| formula | case | method | remark | adsorbate binding energy Eb (more negative = stronger binding) [eV] | energy of adsorption from half an isolated F2 molecule [eV] |
|---|---|---|---|---|---|
| atomic F adsorbed on amorphous SiO2 with 2.1 OSiMe3 and 2.1 OH per nm² | coverage 0.69 per nm² | r2SCAN+rVV10 | not checked against measurements; one small patch, and a learned potential made the glass; the surface is metastable, as it has a lower form; at best metastable, as a reacted form is lower in r2SCAN+rVV10; a bond of the surface opens | -1.78 | -0.92 |